Computed values

The initial uptake of Mo(CO)6 after the inhibitor ethanol (100 Pa; a layer with a one-molecule gap in each cell wherever it stays) on bare Mo(110) against amorphous Si3N4 having 4.3 NH2 and 4.3 NH sites per nm² (precursor supplied at 10 Pa) was studied in transition-state theory on r²SCAN+rVV10 (no better than guessing on published processes) (remark: this method missed its lab check on sticking probabilities; first steps on ideal surfaces, not a film's selectivity; one patch of a glass that a learned potential made; the slab has a lower form; this approach missed its lab check on selectivity; uptake on Mo(110) is rough; uptake on Si3N4 is rough), where its log10 of the uptake rate on Mo(110) over that on Si3N4 (150 °C) equals 11.8, its log10 of the uptake rate on Mo(110) over that on Si3N4 (250 °C) equals 10.3 and its log10 of the uptake rate on Mo(110) over that on Si3N4 (350 °C) equals 9.3.